First-principles data

- platinum in place of an tungsten atom in amorphous WN, averaged over sites: DFT (r2SCAN) (remark: not checked against measurements; a learned potential made the glass) substitutional energy with respect to bulk platinum and bulk tungsten 1.41 eV
- Al in place of one Mo atom 4.6 Å below the Mo/Si-terminated tetragonal MoSi2(110) surface: RPBE on rescaled rev-vdW-DF2 geometries (remark: the same calculation in rev-vdW-DF2 missed its lab check on pure metals) substitutional energy of Al at the Mo site (μ_Al and μ_Mo from the pure solids) 3.17 eV